## LiCo2TeO6 (Fdd2, orthorhombic)
r2SCAN+U results
remark: the magnetic order is undecided
net magnetization: 0.30 μB per atom

## Ni2TeO6 (P312, trigonal)
r2SCAN+U results
net magnetization: 0.00 μB per atom

## CsBi2F7 (Fm-3m, cubic)
r2SCAN+rVV10 results
net magnetization: 0.00 μB per atom

## half-Heusler MgPtSb (F-43m)
DFT-PBE results
net magnetization: 0.00 μB per atom

## K2CuF5 (P4/mmm, tetragonal)
DFT-r2SCAN results
net magnetization: 0.00 μB per atom

## Cs4Sn2I7Br5 (Pm, monoclinic)
r2SCAN+rVV10 results
net magnetization: 0.00 μB per atom

## ScCuPb (Pnma, orthorhombic)
DFT-r2SCAN results
net magnetization: 0.00 μB per atom

## Au2BrCl (I4_1md, tetragonal)
r2SCAN+rVV10 results
net magnetization: 0.00 μB per atom